Task: estimate the r²SCAN ΔSCF on r²SCAN+rVV10 geometries result for an O atom (in CH3O3S; bonded to S; accepting an H bond from O; one of 2 alike) of reacted MeSO3H (split into CH3O3S (on Al) and H (on O)) on a-Al₂O₃ with OH coverage of 7.2 nm⁻² (coverage 0.90 per nm²) (remark: not checked against measurements; one small patch, and a learned potential made the glass; the surface is metastable, as it has a lower form; other products may be lower).
Answer: initial-state part of the O 1s shift (relative to O bonded to S in gaseous MeSO3H) 0.03 eV

Task: estimate the PBEsol ΔSCF on HSE06 geometries result for an O atom (bonded to 1 Al at 1.82 Å and 2 Zr at 2.09 to 2.11 Å; 2.4 Å from the defect's centre; at the interface) at an O vacancy (charge +1; spin moment 1 μB; 1.8 Å into the amorphous ZrO2 from the interface) in a stack of amorphous ZrO₂ on an amorphous Al₂O₃ substrate (remark: atoms' shifts narrowly missed their lab check; one small model of the interface).
Answer: initial-state part of the O 1s shift (relative to the same atom without the defect) 0.66 eV and final-state (screening) part of the O 1s shift (relative to the same atom without the defect) -0.08 eV

Task: estimate the r²SCAN ΔSCF on r²SCAN+rVV10 geometries result for an O atom (bonded to C and Si) of intact adsorbed SiPh(OMe)3 on bare Mo(110) surface (coverage 0.65 per nm²) (remark: not checked against measurements).
Answer: initial-state part of the O 1s shift (relative to O bonded to C and Si in gaseous SiPh(OMe)3, after adding the adsorbate-free surface's work function) 1.69 eV

Q: What does r²SCAN ΔSCF on r²SCAN+rVV10 geometries give for an O atom (bonded to C) of intact adsorbed CO on bare GaAs(110) (coverage 0.74 per nm²) (remark: not checked against measurements)?
A: The initial-state part of the O 1s shift (relative to O bonded to C in gaseous CO) is 1.10 eV.

Task: estimate the r²SCAN ΔSCF on r²SCAN+rVV10 geometries result for an O atom (in C6H13O3V; bonded to C and V) of the adsorbed product of the step O-VO(OiPr)2* + H → O-VO(OiPr)(OCMe2)* + H2 (earlier: VO(OiPr)3 binds at O-H and loses OiPr as iPrOH) on α-cristobalite SiO₂(101) surface with 4.9 single silanol groups per nm² (coverage 0.61 per nm²) (remark: its lab check passed, but had no case like this; the product may have lower forms).
Answer: initial-state part of the O 1s shift (relative to the substrate's own line) 0.88 eV

Q: What does PBEsol ΔSCF on HSE06 geometries give for an O atom (bonded to 2 Ga at 1.84 to 1.86 Å and 1 Zn at 2.06 Å; 2.6 Å from the defect's centre; 3.3 Å into the amorphous InGaZnO4 from the interface) at an O vacancy with 2 N in place of 2 O beside it (charge +5; spin moment 1 μB; 4.0 Å into the amorphous InGaZnO4 from the interface) in a stack of a-SiO₂-coated a-InGaZnO₄ (model structure 2) (remark: atoms' shifts narrowly missed their lab check; one small model of the interface; includes a wider rearrangement of the stack; an unsure alignment; atoms move off their sites; the defect has rebonded away from its first site)?
A: The initial-state part of the O 1s shift (relative to the mean line inside the amorphous InGaZnO4 without the defect) is 1.14 eV and the final-state (screening) part of the O 1s shift (relative to the mean line inside the amorphous InGaZnO4 without the defect) is 0.06 eV.

Q: What does PBEsol ΔSCF on HSE06 geometries give for an O atom (bonded to 2 Si at 1.62 to 1.64 Å with an angle of 167°; 5.4 Å from the defect's centre; 0.5 Å into the amorphous Si4O5N2 from the interface) at an N vacancy (charge 0; spin moment 1 μB; 1.6 Å into the amorphous Si4O5N2 from the interface) in a stack of (001)Si/Si₄O₅N₂ structure (remark: atoms' shifts narrowly missed their lab check; one small model of the interface; the carrier is trapped on other atoms nearby)?
A: The initial-state part of the O 1s shift (relative to the mean line inside the amorphous Si4O5N2 without the defect) is -0.06 eV and the final-state (screening) part of the O 1s shift (relative to the mean line inside the amorphous Si4O5N2 without the defect) is -0.87 eV.

Q: What does r²SCAN ΔSCF on r²SCAN+rVV10 geometries give for an O atom (bonded to C, and to 3 La of the surface) of intact adsorbed Mo(CO)6 on clean hexagonal La₂O₃(0001) (coverage 0.83 per nm²) (remark: its lab check passed, but had no case like this; the substrate's O line converged slowly; a bond of the surface opens)?
A: The initial-state part of the O 1s shift (relative to the substrate's own line) is 1.79 eV.

Q: What does PBEsol ΔSCF on HSE06 geometries give for an O atom (bonded to 3 Hf at 2.02 to 2.09 Å; 2.5 Å from the defect's centre; 3.3 Å into the monoclinic HfO2 from the interface) at an O vacancy (charge -1; spin moment 1 μB; 2.5 Å into the monoclinic HfO2 from the interface) in a stack of layer of (001)-oriented m-HfO₂ with an amorphous SiO₂ underlayer (remark: atoms' shifts narrowly missed their lab check; one small model of the interface)?
A: The initial-state part of the O 1s shift (relative to the mean line inside the monoclinic HfO2 without the defect) is -0.46 eV and the final-state (screening) part of the O 1s shift (relative to the mean line inside the monoclinic HfO2 without the defect) is -0.04 eV.

Q: What does PBEsol ΔSCF on HSE06 geometries give for an O atom (bonded to 2 Zn at 1.89 to 1.93 Å and 1 In at 2.01 Å; 6.0 Å from the defect's centre; 6.3 Å into the amorphous InGaZn4O7 from the interface) at N on O's site with added H (charge +5; spin moment 1 μB; 6.7 Å into the amorphous InGaZn4O7 from the interface) in a stack of amorphous Al₂O₃ on an amorphous InGaZn₄O₇ substrate (remark: atoms' shifts narrowly missed their lab check; one small model of the interface; includes a wider rearrangement of the stack; an unsure alignment; atoms move off their sites)?
A: The initial-state part of the O 1s shift (relative to the mean line inside the amorphous InGaZn4O7 without the defect) is -0.01 eV and the final-state (screening) part of the O 1s shift (relative to the mean line inside the amorphous InGaZn4O7 without the defect) is 0.05 eV.

Task: estimate the r²SCAN ΔSCF on r²SCAN+rVV10 geometries result for a surface O atom (bonded to Hf, and to W of the adsorbate; 0.2 Å above the adsorbate-free surface's top heavy atom) beside reacted WCl6 (split into Cl5W (on Hf and O) and Cl (on Hf)) on monoclinic HfO₂(1̄11) hydroxylated to 2.3 bridged and 2.3 terminal OH groups/nm² (coverage 0.76 per nm²) (remark: its lab check passed, but had no case like this; other products may be lower).
Answer: initial-state part of the O 1s shift (relative to the substrate's own line) 1.82 eV

Q: What does r²SCAN ΔSCF on r²SCAN+rVV10 geometries give for an O atom (bonded to H and O; donating an H bond to O) of intact adsorbed H2O2 on pristine monoclinic ZrO₂(1̄11) (coverage 0.75 per nm²) (remark: its lab check passed, but had no case like this; at best metastable, as a reacted form is lower)?
A: The initial-state part of the O 1s shift (relative to the substrate's own line) is 1.64 eV.